DFT results

* SrPt2 in Fd-3m, r2SCAN structure: r2SCAN + spin-orbit coupling ρ₀λ figure of merit in the constant-mean-free-path approximation 13.9 ×10⁻¹⁶ Ω m²
* La3Al in Pm-3m, r2SCAN structure: hybrid DFT (HSE06) (remark: the lattice has imaginary phonons at 295 K in one or more functionals) ρ₀λ figure of merit in the constant-mean-free-path approximation 11.7 ×10⁻¹⁶ Ω m²